HSE06 predicts that CuPdV2 (space group P4/mmm, No. 123) (sheared by +3% between the [001] and [110] axes) has a calculated Eg of 0.00 eV. PBEsol gives ScCoNiGe2 (space group I-4m2) a density of states N(E) averaged over approximately EF ± 0.2 eV of 0.706 states/eV per atom, a spin polarisation near the Fermi level of 16.10 % and a largest local magnetic moment (spin contribution) of 0.582 μ_B. PBEsol gives BiYTl2S4 (space group P2/m, No. 10) (using the K2YBiS4 cell parameters) a modulus of rigidity (Hill average) of 26.18 GPa, a polycrystalline Young's modulus (Hill) of 66.59 GPa, a ν (Hill average) of 0.272, a polycrystalline longitudinal sound velocity of 3.529 km s⁻¹ and a speed of sound (shear waves, polycrystal) of 1.976 km s⁻¹. CHGNet 0.3.0 (machine-learned potential) gives CoGeO3 (space group Cmcm, No. 63) (remark: not the ground state; without LO-TO splitting) a highest-frequency Γ mode without LO–TO splitting of 611 cm^-1. r2SCAN predicts that PtPd2C2 (space group C2, No. 5) ((010) biaxial strain, ε = -4.5%) has a unit-cell parameter a of 9.470 Å, a lattice constant b of 6.040 Å, a lattice parameter c of 4.953 Å, a ρ of 11.74 g/cc, an avg. NN distance rNN of 2.021 Å and a shortest Pd nearest-neighbour distance of 1.981 Å. HSE06 gives CaAg2Cl4 (space group C2/m, No. 12) a calculated Eg of 3.80 eV. LAK predicts that Ti2VSi3 (space group Amm2) has a density of states N(E) averaged over approximately EF ± 0.2 eV of 0.516 states/eV per atom. optPBE-vdW predicts that KCO2H (space group Cmcm, No. 63) ((100) biaxial strain, ε = -1%) has a conduction-band effective mass of 2.51 mₑ.